- Ba3N2 (R-3c): DFT-PBEsol lowest optical phonon at the zone centre (negative if imaginary) 58.92 cm⁻¹
- FrAuS (Cmcm): PET-MAD-S 1.6 (machine-learned potential) (remark: doubtful: it relaxed to a cell whose proportions differ from the given one's by over 8%) volume 35.8 Å³/atom
- GeSn<sub>9</sub> (R3m), (0001) biaxial strain, ε = +1.5%: HISS computed band gap 0.00 eV
- InGaAl2Sb2As2 (Cm): mBEEF formation energy -0.34 eV/atom
- Nd<sub>2</sub>BiO<sub>2</sub> (I4/mmm): DFT-PBEsol net magnetic moment 1.22 μB/atom
- CaRuO<sub>4</sub> (I4<sub>1</sub>/a), (001) biaxial strain, ε = -0.5%: DFT (r2SCAN) computed smallest direct gap 0.864 eV
- InAsO<sub>3</sub> (R3m): DFT (r2SCAN) hole mass (harmonic mean over directions) 2.192 m_e
- Bi2Te2O7 (C2/m), +2% uniaxial strain along [100]: PET-MAD-S 1.6+D3(BJ) (machine-learned potential) energy relative to the unstrained cell 2.316 meV/atom, uniaxial stress, positive in tension 2.321 GPa
- HfMo2N2 (Immm): WC density of states within about 0.2 eV of the Fermi level 0.466 states/eV per atom
- SrCaAuAs (F-43m): N12-SX (remark: without LO-TO splitting) highest zone-center phonon frequency 165 cm-1
- SnHg<sub>2</sub>Cd<sub>2</sub>S<sub>5</sub> (Imm2): DFT-PBEsol (remark: doubtful: the gap is so narrow that the bands may be inverted) hole mass (harmonic mean over directions) 1.925 m_e
- Sn<sub>3</sub>S<sub>5</sub>Se (P31m), (0001) biaxial strain, ε = +1.5%: HSE06+D3(BJ) lowest optical phonon at the zone centre (negative if imaginary) 68.78 cm⁻¹